Zr2FePdBi2 [I-42d] by DFT (r2SCAN) → vibrational free energy at 50 K 27 meV/atom, vibrational free energy at 100 K 23 meV/atom, vibrational free energy at 200 K 2 meV/atom, vibrational free energy at 298 K -30 meV/atom, vibrational free energy at 600 K -171 meV/atom, vibrational free energy at 1000 K -418 meV/atom
ZrS2 [R-3m], 300 K by r²SCAN+rVV10 → lattice thermal conductivity along the a axis 14 W m-1 K-1, lattice thermal conductivity along the b axis 14 W m-1 K-1, lattice thermal conductivity along the c axis 2.4 W m-1 K-1 [observed: ZrS2 (P-3m1): thermal conductivity = 2.22 W/(m K)]
CdMg2TeSe2 [Cmc2_1], n-type carriers by r²SCAN+SOC → absolute Seebeck coefficient S(T = 600 K) at doping level N = 1e+18 cm⁻³ -372 μV/K, absolute Seebeck coefficient S(T = 600 K) at doping level N = 1e+19 cm⁻³ -186 μV/K, absolute Seebeck coefficient S(T = 600 K) at doping level N = 1e+20 cm⁻³ -58 μV/K
Mo2K3O7Br [P6_3/mmc] by DFT (r2SCAN) → 1D u_rms(K) at 298 K 0.170 Å, 1D u_rms(Mo) at 298 K 0.118 Å, 1D u_rms(O) at 298 K 0.179 Å, 1D u_rms(Br) at 298 K 0.183 Å
CrCaF4 [I4/mcm] by r²SCAN+U and HSE06 → frequency of the strongest IR mode 308 cm-1, IR intensity of the most intense mode 418 km/mol, total IR intensity 1554 km/mol, max. polar LO freq. 582 cm-1
BaKPO4 [Pnma] by DFT (r2SCAN) (remark: without LO-TO splitting) → highest optical phonon frequency at Γ 1078 cm-1
MgSO4 [Pnma] by DFT (r2SCAN) → static dielectric constant 8.0 [observed: MgSO4 (phase not stated): static permittivity = 8.2 (293 K, at 500 kHz)]
SnMg2O4 [P4_122] by DFT (r2SCAN) (remark: signs depend on the cell's orientation) → piezo coefficient d14 0.1 pC/N
CrAlCa2O5 [Ima2] by r²SCAN+U → vibrational free energy at 50 K 71 meV/atom, vibrational free energy at 100 K 70 meV/atom, vibrational free energy at 200 K 63 meV/atom, vibrational free energy at 298 K 49 meV/atom, vibrational free energy at 600 K -29 meV/atom, vibrational free energy at 1000 K -188 meV/atom
sulvanite Cu3NbTe4 [P-43m] by HSE06+SOC → undoped electrical conductivity over relaxation time at 900 K 0.0019 ×10¹⁸ per Ω m s
MnNaCs2F6 [I4/mmm], 300 K by r²SCAN+U → phonon frequency at 50% of cumulative κ_lat (grain size 100 nm) 44 cm-1, phonon frequency at 90% of cumulative κ_lat (grain size 100 nm) 236 cm-1
AlAg2BS4 [I-4], 300 K by DFT (r2SCAN) → intragrain lattice thermal conductivity along a for a grain size of 100 nm 1.1 W m-1 K-1, intragranular κ_lat along the b axis (grain size 100 nm) 1.1 W m-1 K-1, κL along c in a single 100 nm grain 1.0 W m-1 K-1